DFT results

## hexagonal Nd₃MnAlS₇ (neodymium manganese aluminum sulfide) (space group P6₃), at 600 K
r2SCAN meta-GGA results
median phonon mean free path for heat conduction: 25 nm
median velocity of the phonons responsible for heat conduction: 2.5 km s⁻¹
median phonon lifetime (heat-carrying modes): 6.9 ps

## monoclinic Sr₂LaSbO₆ (space group P2₁/c), at 300 K
r2SCAN meta-GGA results
median phonon mean free path for heat conduction: 23 nm
median velocity of the phonons responsible for heat conduction: 2.8 km s⁻¹
median phonon lifetime (heat-carrying modes): 6.2 ps

## hexagonal GaAlTe₂ (gallium aluminum telluride) (space group P6̄m2), at 300 K
r2SCAN+rVV10 results
median phonon mean free path for heat conduction: 96 nm
median velocity of the phonons responsible for heat conduction: 1.8 km s⁻¹
median phonon lifetime (heat-carrying modes): 44 ps

## monoclinic LaSnF₇ (lanthanum tin fluoride) (space group P2₁/c), at 300 K
r2SCAN meta-GGA results
median phonon mean free path for heat conduction: 18 nm
median velocity of the phonons responsible for heat conduction: 2.6 km s⁻¹
median phonon lifetime (heat-carrying modes): 7.5 ps

## monoclinic ferric titanate (Fe₂TiO₅) (space group C2/c), at 600 K
r2SCAN+U results
median phonon mean free path for heat conduction: 9.8 nm
median velocity of the phonons responsible for heat conduction: 3.7 km s⁻¹
median phonon lifetime (heat-carrying modes): 2.4 ps

## ZnIn2SnAs4 (space group I-42m), at 600 K
r2SCAN+rVV10 results
median phonon mean free path for heat conduction: 130 nm
median velocity of the phonons responsible for heat conduction: 2.3 km s⁻¹
median phonon lifetime (heat-carrying modes): 58 ps

## chalcopyrite CdSnSb₂, at 300 K
r2SCAN+rVV10 results
median phonon mean free path for heat conduction: 180 nm
median velocity of the phonons responsible for heat conduction: 1.8 km s⁻¹
median phonon lifetime (heat-carrying modes): 92 ps

## orthorhombic MnGaSe₃ (manganese gallium selenide) (space group Cmc2₁), at 600 K
r2SCAN+rVV10 results
median phonon mean free path for heat conduction: 11 nm
median velocity of the phonons responsible for heat conduction: 1.7 km s⁻¹
median phonon lifetime (heat-carrying modes): 6.3 ps

## orthorhombic Ti₂Sn₃O₁₀ (titanium tin oxide) (space group Cmm2), at 600 K
r2SCAN meta-GGA results
median phonon mean free path for heat conduction: 5.2 nm
median velocity of the phonons responsible for heat conduction: 3.3 km s⁻¹
median phonon lifetime (heat-carrying modes): 1.2 ps

## rhombohedral Sr₆CaZr(BO₃)₆ (space group R3̄), at 300 K
r2SCAN meta-GGA results
median phonon mean free path for heat conduction: 8.7 nm
median velocity of the phonons responsible for heat conduction: 2.7 km s⁻¹
median phonon lifetime (heat-carrying modes): 3.5 ps

## trigonal Rb₂Al₂Sb₂O₇ (space group P3̄m1), at 300 K
r2SCAN meta-GGA results
median phonon mean free path for heat conduction: 19 nm
median velocity of the phonons responsible for heat conduction: 2.4 km s⁻¹
median phonon lifetime (heat-carrying modes): 8.6 ps

## delta-Ho₂Si₂O₇ (space group Pnma), at 600 K
r2SCAN meta-GGA results
median phonon mean free path for heat conduction: 32 nm
median velocity of the phonons responsible for heat conduction: 2.9 km s⁻¹
median phonon lifetime (heat-carrying modes): 8.9 ps

## monoclinic Ge₇Si₉ (space group Pm), at 300 K
r2SCAN meta-GGA results
median phonon mean free path for heat conduction: 650 nm
median velocity of the phonons responsible for heat conduction: 3.3 km s⁻¹
median phonon lifetime (heat-carrying modes): 170 ps

## orthorhombic silicon monotelluride (SiTe) (space group Cmc2₁), at 600 K
r2SCAN+rVV10 results
median phonon mean free path for heat conduction: 11 nm
median velocity of the phonons responsible for heat conduction: 2.1 km s⁻¹
median phonon lifetime (heat-carrying modes): 6.6 ps

## CoAsO4 (space group I41md), at 300 K
r2SCAN+U results
median phonon mean free path for heat conduction: 73 nm
median velocity of the phonons responsible for heat conduction: 5.0 km s⁻¹
median phonon lifetime (heat-carrying modes): 14 ps

## Ca2MnRhO6 (space group P21/m), at 600 K
r2SCAN+U results
median phonon mean free path for heat conduction: 13 nm
median velocity of the phonons responsible for heat conduction: 3.8 km s⁻¹
median phonon lifetime (heat-carrying modes): 2.8 ps